DFT results

[r²SCAN] a-InGaZnO4 model prepared by cooling at 3 K/ps, Zn atom (neighbours O at 1.99, 2.01 and 2.01 Å; H at 1.65 Å; nearest metal Zn at 2.80 Å; 1.65 Å from the defect) at interstitial H (charge -1; as H on metal; nearest metals Zn at 1.7 Å, In at 2.0 Å, Ga at 2.4 Å, Zn at 3.0 Å and Ga at 3.1 Å) (remark: such values missed their lab check; a learned potential made the glass; usually not the lowest form at this charge): C_Q(⁶⁷Zn) = 8.5 MHz, η (EFG) = 0.54
[r²SCAN] a-In-Zn-O (cation ratio In:Zn = 1:3), Zn atom (neighbours O at 1.93, 1.96, 1.96 and 2.06 Å; nearest metal Zn at 2.63 Å; 2.61 Å from the defect) at interstitial H (charge +1; as a hydroxyl; nearest metals Zn at 2.4 Å, Zn at 2.5 Å, Zn at 2.6 Å, In at 2.7 Å and Zn at 2.8 Å) (remark: such values missed their lab check; a learned potential made the glass; includes a lasting rearrangement of the glass): C_Q(⁶⁷Zn) = 25.6 MHz, η (EFG) = 0.59
[LAK on r2SCAN geometries] a-In-Zn-O (cation ratio In:Zn = 1:5), Zn atom (bonded to 5 O at 2.01 to 2.33 Å), melt-quench model no. 2, without defects (remark: such values missed their lab check; a learned potential made the glass): C_Q(⁶⁷Zn) = -11.4 MHz
[r2SCAN with semicore states] a-In–Ga–Zn–O with cation ratio In:Ga:Zn = 1:3:6, Zn atom (bonded to 4 O at 1.92 to 2.01 Å), melt-quench model no. 3, without defects (remark: such values missed their lab check; a learned potential made the glass; the sign means little, as η is near 1): C_Q(⁶⁷Zn) = -14.3 MHz